Calculated properties

When tetragonal TlEuMo2O8 (P4/nnc, tetragonal) is calculated with DFT-r2SCAN, the bulk modulus B is 52 GPa.

When Zr8Rh3Cu (P4/mmm) is calculated with DFT-r2SCAN (remark: metallic, and in good metals electrons carry most of the heat), the ratio of bulk to shear moduli (K/G) is 2.56, the longitudinal acoustic velocity is 5.06 km s⁻¹, the transverse sound velocity is 2.56 km s⁻¹, the average speed of sound is 2.87 km s⁻¹, the Debye characteristic temperature is 319 K and the minimum lattice thermal conductivity is 0.79 W/(m K).

When AgSn (#63) is calculated with DFT-r2SCAN, the density of states at the Fermi level with spin-orbit coupling is 0.36 per eV per atom.

We ran DFT-r2SCAN on Pd<sub>9</sub>AuSn<sub>2</sub> (#123) and found that its mean Bader basin volume V<sub>Bader</sub> of Pd is 15.8 Å^3, its mean Bader basin volume V<sub>Bader</sub> of Au is 17.6 Å^3 and its mean Bader basin volume V<sub>Bader</sub> of Sn is 15.3 Å^3.